DFT results

LDA predicts that In4AlSb3P2 (No. 8) has an alloy formation enthalpy from the Imm2 parent compounds In4AlSb5 and In4AlP5 of 30.89 meV/atom.